Simulation summary

ThEuSi2O7 [C2]; r2SCAN meta-GGA; nearest neighbours (Si–O): 1.62 Å; nearest neighbours (Th–O): 2.31 Å; nearest neighbours (Eu–O): 2.44 Å
Zn3MgBa2Ge4 [P-4m2]; r2SCAN meta-GGA; nearest neighbours (Zn–Ge): 2.57 Å; nearest neighbours (Mg–Ge): 2.71 Å; nearest neighbours (Ba–Zn): 3.44 Å
Sr8PdGa2 [C2/m]; r2SCAN+rVV10; nearest neighbours (Sr–Pd): 3.01 Å; nearest neighbours (Sr–Ga): 3.22 Å
Mn5NiRh4 [P4/mmm]; r2SCAN meta-GGA; nearest neighbours (Mn–Ni): 2.57 Å; nearest neighbours (Mn–Rh): 2.61 Å
Pd6Ca2As2P3 [I4/mmm]; r2SCAN meta-GGA; nearest neighbours (As–P): 2.31 Å; nearest neighbours (Pd–P): 2.46 Å; nearest neighbours (Ca–P): 3.15 Å
Ni2CaSr [Amm2]; r2SCAN meta-GGA; nearest neighbours (Ni–Ni): 2.25 Å; nearest neighbours (Ca–Ni): 2.84 Å; nearest neighbours (Sr–Ni): 3.02 Å
PdBa2 [I41/amd]; r2SCAN meta-GGA; nearest neighbours (Ba–Pd): 3.17 Å
C6H18CoHgN4Sb2Se5 [P-1]; r2SCAN+rVV10; nearest neighbours (N–H): 1.02 Å; nearest neighbours (H–C): 1.09 Å; nearest neighbours (N–C): 1.47 Å; nearest neighbours (N–Co): 2.06 Å; nearest neighbours (Co–Se): 2.47 Å; nearest neighbours (H–Se): 2.54 Å
RaP3 [C2/m]; r2SCAN+rVV10; nearest neighbours (P–P): 2.19 Å; nearest neighbours (Ra–P): 3.31 Å
Mg4TaNb3N8 [R-3m]; r2SCAN meta-GGA; nearest neighbours (Ta–N): 2.15 Å; nearest neighbours (Nb–N): 2.17 Å; nearest neighbours (Mg–N): 2.20 Å
InNi2Sc4Ge4 [C2/m]; r2SCAN meta-GGA; nearest neighbours (Ni–Ge): 2.36 Å; nearest neighbours (Sc–Ge): 2.76 Å; nearest neighbours (In–Ge): 2.80 Å
AlIr4 [I4/m]; r2SCAN meta-GGA; nearest neighbours (Ir–Ir): 2.67 Å; nearest neighbours (Ir–Al): 2.68 Å
Ga2Rh [Cmcm]; r2SCAN meta-GGA; nearest neighbours (Rh–Ga): 2.46 Å
Nb2Rb2P2S11 [P21/m]; r2SCAN+rVV10; nearest neighbours (P–S): 1.98 Å; nearest neighbours (S–S): 2.00 Å; nearest neighbours (Nb–S): 2.35 Å; nearest neighbours (Rb–S): 3.26 Å
C11H15N5O3S [P21]; r2SCAN+rVV10; nearest neighbours (H–O): 0.98 Å; nearest neighbours (H–N): 1.01 Å; nearest neighbours (C–H): 1.08 Å; nearest neighbours (C–N): 1.32 Å; nearest neighbours (C–C): 1.41 Å; nearest neighbours (C–O): 1.41 Å
C12H14Cl2I4N2Pb [P21/c]; r2SCAN+rVV10; nearest neighbours (N–H): 1.03 Å; nearest neighbours (H–C): 1.08 Å; nearest neighbours (C–C): 1.38 Å; nearest neighbours (C–Cl): 1.74 Å; nearest neighbours (H–I): 2.55 Å; nearest neighbours (Pb–I): 3.19 Å